First-principles data

According to GGA-PBE, GeSi2(11-20) surface [P3m1, No. 156] (film thickness: 7.9 Å, termination: H) has an IP of 4.68 eV.

According to HSE06@PBE, a two-dimensional crystal of FeOCl-type ZrNBr (N = 2 layers) has an IP of 7.04 eV.

According to GGA-PBEsol, the (11-20) surface of PbCdTe2 [R-3m] (8.8 Å film) has an IP of 4.75 eV.

At the GGA-PBEsol level, ScAlO3(11-20) surface [R3c, No. 161] (10.1 Å thick film) shows an IP of 6.68 eV.

At the HSE06@PBE level, a (110) thin film of MgSiN2 (film thickness ~10 Å, plane indexed on the ordered lattice) shows an IP of 6.25 eV.

According to GGA-PBEsol, ordered Zr0.5Ti0.5O2(010) surface [Pc, No. 7] (5.0 Å thick film) has an IP of 7.70 eV.

At the r²SCAN level, ZnS(001) surface [P42/mnm, No. 136] (11.4 Å thick film) shows an IP of 6.31 eV. In the lab, ZnS (phase not stated) shows an ionisation energy of 7.5 eV (photothreshold).

According to DFT-LDA, a two-dimensional crystal of LiOH [P4/nmm, No. 129] (1-layer) has an IP of 5.24 eV.

At the SCAN level, ordered AlAs0.5Sb0.5(11-20) surface [R3m, No. 160] (4.2 Å thick film) shows an IP of 5.60 eV.

According to GGA-PBE, ordered Mg0.5Cd0.5S(11-20) surface [P3m1, No. 156] (12.2 Å thick film) has an IP of 6.31 eV.

At the PBE+D3(BJ) level, the (100) surface of In5P2As2Sb [Imm2] (8.7 Å film) shows an IP of 4.86 eV.

According to HSE06@PBE, hexagonal GaN(10-10) surface (8.4 Å thick film) has an IP of 6.51 eV. Measurements on GaN (P63mc) find an ionisation energy of 7.5 eV (p-type; sum of electron affinity and band gap).